1. Ta4Nb2N3 in #12: GGA-PBE density of states within about 0.2 eV of the Fermi energy 0.382 states/eV per atom
2. Pt4SiGe3 in #6, (100) plane strained biaxially by +3%, remaining dimensions unchanged: r²SCAN density of states within about 0.2 eV of the Fermi energy 0.288 states/eV per atom, E(ε) − E(0) 28.95 meV per atom, mean in-plane stress (negative in compression) 8.867 GPa
3. TiWSi4 in #38: GGA-PBE density of states within about 0.2 eV of the Fermi energy 0.528 states/eV per atom
4. NiCuAl2 in #123: RPBE density of states within about 0.2 eV of the Fermi energy 0.238 states/eV per atom, ⟨v_F⟩ 8.895 10⁵ m/s
5. HfZrCN in #160: r²SCAN+rVV10 density of states within about 0.2 eV of the Fermi energy 0.225 states/eV per atom, ⟨v_F⟩ 8.991 10⁵ m/s
6. Ti2Ag in #139: PW91 density of states within about 0.2 eV of the Fermi energy 0.730 states/eV per atom, ⟨v_F⟩ 3.315 10⁵ m/s
7. AuIn2Sb2 in #2: LDA density of states within about 0.2 eV of the Fermi energy 0.402 states/eV per atom
8. Mo3Si in #223, same cell size and shape as Cr3Si: GGA-PBE density of states within about 0.2 eV of the Fermi energy 0.355 states/eV per atom
9. A15 V3Si in Pm-3n: BLYP density of states within about 0.2 eV of the Fermi energy 1.620 states/eV per atom
10. HgGeSeTe in #123, same cell size and shape as HgSnSeTe: GGA-PBEsol density of states within about 0.2 eV of the Fermi energy 0.321 states/eV per atom, ⟨v_F⟩ 6.099 10⁵ m/s
11. WNbS3Se in P3m1: GGA-PBE density of states within about 0.2 eV of the Fermi energy 0.449 states/eV per atom
12. NbSi4C5 in #119: BLYP density of states within about 0.2 eV of the Fermi energy 0.340 states/eV per atom
13. Mo2Ag2Cu in #107, shear strain of +6.75% between the [100] and [001] directions: GGA-PBE density of states within about 0.2 eV of the Fermi energy 0.765 states/eV per atom, E(ε) − E(0) 17.98 meV per atom, stress in shear 5.445 GPa
14. Pt3PdGeSi3 in #6, (010) in-plane biaxial strain of -1.5%: GGA-PBEsol density of states within about 0.2 eV of the Fermi energy 0.233 states/eV per atom, E(ε) − E(0) 4.354 meV per atom, mean in-plane stress (negative in compression) -3.028 GPa
15. NiCoB2 in #11, under uniaxial strain of -1.5% in the [100] direction: vdW-DF density of states within about 0.2 eV of the Fermi energy 0.480 states/eV per atom
16. TiNi in P4/nmm, at 7.5 GPa: WC density of states within about 0.2 eV of the Fermi energy 1.119 states/eV per atom, ⟨v_F⟩ 2.368 10⁵ m/s, enthalpy difference with respect to the P-6m2 structure -226.5 meV per atom
17. CuAl in #221, same cell size and shape as NiAl: LDA density of states within about 0.2 eV of the Fermi energy 0.263 states/eV per atom, ⟨v_F⟩ 9.044 10⁵ m/s, elastic stiffness c11 199.5 GPa, elastic stiffness c12 210.9 GPa, elastic stiffness c44 104.0 GPa
18. L12 Pt3Ga: GGA-PBEsol density of states within about 0.2 eV of the Fermi energy 0.648 states/eV per atom, ⟨v_F⟩ 3.512 10⁵ m/s
19. TiCoSi in #189: rSCAN density of states within about 0.2 eV of the Fermi energy 0.648 states/eV per atom
20. ScLuTi2O6 in P-3m1, +2.4% biaxial strain in the (10-10) plane, other dimensions held: GGA-PBE density of states within about 0.2 eV of the Fermi energy 0.487 states/eV per atom, spin polarization near the Fermi level 62.26 %, largest atomic spin magnetic moment 0.483 μB, E(ε) − E(0) 15.66 meV per atom, mean in-plane stress (negative in compression) 8.526 GPa
21. SnSi7 in P3m1, on the lattice of GeSi7: GFN1-xTB (tight binding) density of states within about 0.2 eV of the Fermi energy 0.080 states/eV per atom
22. SrAl2Si2 in #164, at 2 GPa: TPSS density of states within about 0.2 eV of the Fermi energy 0.136 states/eV per atom
23. VWS4 in #8, same cell size and shape as NbWS4: PBE+D3(BJ) density of states within about 0.2 eV of the Fermi energy 0.475 states/eV per atom
24. AlSb in #166, at 2 GPa: rSCAN density of states within about 0.2 eV of the Fermi energy 0.490 states/eV per atom, ⟨v_F⟩ 14.28 10⁵ m/s